Computed values

rev-vdW-DF2//r²SCAN+rVV10 gives the reaction MoOCl4 → MoCl4* + O* on bare Rh(111) (0.99 nm² cell) (remark: r2SCAN+rVV10 missed its lab check on barriers; a lower path may exist; a lower, reacted state exists; its electronic state is in doubt; r2SCAN+rVV10's magnetism here may be an artefact) an activation barrier (from the adsorbed state) of 0.89 eV.